Simulation summary

* rhombohedral ordered In0.5Ga0.5Se (R3m): PBE+D3 (remark: without LO-TO splitting) ω_max(Γ) 268 cm-1
* rhombohedral ordered MgSn0.5Ge0.5O3 (R3): rigid-ion Morse (force field) (remark: without LO-TO splitting) ω_max(Γ) 847 cm-1
* rock-salt scandium arsenide, -2% (001) biaxial strain: DFT (LDA) (remark: without LO-TO splitting) ω_max(Γ) 289 cm-1
* B2 AlCo: MACE-MPA-0 (machine-learned potential) (remark: without LO-TO splitting) ω_max(Γ) 289 cm-1